Within PBE, sodium ferrite (NaFeO2) (C2/m) ((100) plane strained biaxially by +1.6%) is found to have a d_max from Na to its first coordination shell of 2.445 Å and a strain perpendicular to the (100) plane of -1.108 %.
InCs2SbBrCl5 (I4mm) was studied in PET-OMat-S (machine-learned potential), where its V/N equals 37.9 Å³/atom.
Within r2SCAN, SnTi2Ba3O9 (Cmmm) ([100] axis strained by +2.4%, remaining dimensions unchanged) is found to have an E_strained − E_unstrained of 7.435 meV per atom and an applied uniaxial stress (σ > 0 for tension) of 7.324 GPa.
Al6InSb7 (R3m) was studied in PET-OMat-S (machine-learned potential), where its bulk modulus B_0 equals 46 GPa.
manganese disulfide (MnS2) (Pnnm) ((001) plane strained biaxially by +1.5%) was studied in PBE, where its d_max from S to its first coordination shell equals 2.416 Å and its strain perpendicular to the (001) plane equals -0.672 %.
Within B3LYP, GaBP2 (P-4m2) ((001) plane strained biaxially by -3%) is found to have a calculated electronic band gap of 1.19 eV.
Within MACE-MPA-0 (machine-learned potential), FeCuBaYO5 (P4mm) (uniaxial strain ∥ [001]: +3%) (remark: doubtful: it relaxed to a cell whose proportions differ from the given one's by over 8%) is found to have a V/N of 14.0 Å³/atom.
Within PET-OMAD-S (machine-learned potential), Zn3Pt3Ge2 (R3m) is found to have a V/N of 16.3 Å³/atom.
Within PBEsol, Ce2BeAs2Te (P-6m2) (external pressure of 4.5 GPa) is found to have a largest local magnetic moment (spin contribution) of 0.769 Bohr magnetons.
Within PBEsol+D3, indium(III) oxide (In2O3) (Pnma) (remark: doubtful: it includes the strain energy of another functional's geometry) is found to have an enthalpy of formation of -1.51 eV per atom. Experimentally, In2O3 (C-M2O3 type, Ia-3) has a formation enthalpy of -926 kJ/mol (298 K).
Within PBE, a 2D sheet of ordered MoS0.5Se1.5 is found to have an enthalpy of formation of -0.74 eV per atom.
Within PET-OMat-S (machine-learned potential), Ru6YLaSi4 (Pmmm) ((010) plane strained biaxially by -2%) is found to have a V/N of 16.2 Å³/atom.